Simulation summary

diffusion Monte Carlo on cohesion (with LDA's fixed nodes, against r2SCAN) run on orthorhombic CaSr2O3 (space group Fddd) finished: diffusion Monte Carlo correction to the cohesive energy = -0.11 eV atom⁻¹
diffusion Monte Carlo on cohesion (with LDA's fixed nodes, against r2SCAN+rVV10) run on orthorhombic SbSeI (space group Pnma) finished: diffusion Monte Carlo correction to the cohesive energy = -0.20 eV atom⁻¹
diffusion Monte Carlo on cohesion (with LDA's fixed nodes, against r2SCAN) run on hexagonal Be3SrO4 (space group P-62c) finished: diffusion Monte Carlo correction to the cohesive energy = -0.13 eV atom⁻¹
diffusion Monte Carlo on cohesion (with LDA's fixed nodes, against r2SCAN) run on orthorhombic Te2SeO7 (space group Pmn21) finished: diffusion Monte Carlo correction to the cohesive energy = -0.17 eV atom⁻¹
diffusion Monte Carlo on cohesion (with LDA's fixed nodes, against r2SCAN) run on monoclinic Sc5RbS8 (space group C2/m) finished: diffusion Monte Carlo correction to the cohesive energy = -0.10 eV atom⁻¹
diffusion Monte Carlo on cohesion (with LDA's fixed nodes, against r2SCAN) run on orthorhombic RbCO2F (space group Pnma) finished: diffusion Monte Carlo correction to the cohesive energy = -0.03 eV atom⁻¹
diffusion Monte Carlo on cohesion (with LDA's fixed nodes, against r2SCAN+rVV10) run on monoclinic CaSbO2Cl (space group P21/m) finished: diffusion Monte Carlo correction to the cohesive energy = -0.14 eV atom⁻¹
diffusion Monte Carlo on cohesion (with LDA's fixed nodes, against r2SCAN+rVV10) run on BaAlBO4 (space group Cm) finished: diffusion Monte Carlo correction to the cohesive energy = -0.21 eV atom⁻¹
diffusion Monte Carlo on cohesion (with LDA's fixed nodes, against r2SCAN+rVV10) run on tetragonal BaP2F12 (space group P-4m2) finished: diffusion Monte Carlo correction to the cohesive energy = -0.08 eV atom⁻¹
diffusion Monte Carlo on cohesion (with LDA's fixed nodes, against r2SCAN) run on orthorhombic SrBr2 (space group Pnma) finished: diffusion Monte Carlo correction to the cohesive energy = 0.13 eV atom⁻¹
diffusion Monte Carlo on cohesion (with LDA's fixed nodes, against r2SCAN+rVV10) run on monoclinic Y2SrTe4 (space group P2/m) finished: diffusion Monte Carlo correction to the cohesive energy = 0.02 eV atom⁻¹
diffusion Monte Carlo on cohesion (with LDA's fixed nodes, against r2SCAN) run on orthorhombic BaSiN2 (space group Cmce) finished: diffusion Monte Carlo correction to the cohesive energy = 0.02 eV atom⁻¹
diffusion Monte Carlo on cohesion (with LDA's fixed nodes, against r2SCAN+rVV10) run on monoclinic P (space group C2/m) finished: diffusion Monte Carlo correction to the cohesive energy = -0.17 eV atom⁻¹
diffusion Monte Carlo on cohesion (with LDA's fixed nodes, against r2SCAN+rVV10) run on tetragonal Mg2Ca2As2O (space group I4/mmm) finished: diffusion Monte Carlo correction to the cohesive energy = -0.33 eV atom⁻¹
diffusion Monte Carlo on cohesion (with LDA's fixed nodes, against r2SCAN) run on trigonal Mg2SrP2 (space group P-3m1) finished: diffusion Monte Carlo correction to the cohesive energy = -0.13 eV atom⁻¹
diffusion Monte Carlo on cohesion (with LDA's fixed nodes, against r2SCAN) run on MgO (space group Fm-3m) finished: diffusion Monte Carlo correction to the cohesive energy = -0.15 eV atom⁻¹
diffusion Monte Carlo on cohesion (with LDA's fixed nodes, against r2SCAN+rVV10) run on sinoite (Si2ON2) finished: diffusion Monte Carlo correction to the cohesive energy = -0.04 eV atom⁻¹
diffusion Monte Carlo on cohesion (with LDA's fixed nodes, against r2SCAN) run on orthorhombic Y2BaF8 (space group I222) finished: diffusion Monte Carlo correction to the cohesive energy = 0.03 eV atom⁻¹
diffusion Monte Carlo on cohesion (with LDA's fixed nodes, against r2SCAN) run on tetragonal ZnSrAsF (space group P4/nmm) finished: diffusion Monte Carlo correction to the cohesive energy = -0.16 eV atom⁻¹
diffusion Monte Carlo on cohesion (with LDA's fixed nodes, against r2SCAN+rVV10) run on Sb2OSe2 (space group C2/m) finished: diffusion Monte Carlo correction to the cohesive energy = -0.17 eV atom⁻¹
diffusion Monte Carlo on cohesion (with LDA's fixed nodes, against r2SCAN) run on C-type Y2O3 finished: diffusion Monte Carlo correction to the cohesive energy = 0.12 eV atom⁻¹
diffusion Monte Carlo on cohesion (with LDA's fixed nodes, against r2SCAN) run on monoclinic Be2MgTe3 (space group Cc) finished: diffusion Monte Carlo correction to the cohesive energy = -0.05 eV atom⁻¹
diffusion Monte Carlo on cohesion (with LDA's fixed nodes, against r2SCAN) run on monoclinic AlK3O3 (space group C2/m) finished: diffusion Monte Carlo correction to the cohesive energy = -0.04 eV atom⁻¹
diffusion Monte Carlo on cohesion (with LDA's fixed nodes, against r2SCAN) run on Ba3SrI8 (space group Pm) finished: diffusion Monte Carlo correction to the cohesive energy = 0.13 eV atom⁻¹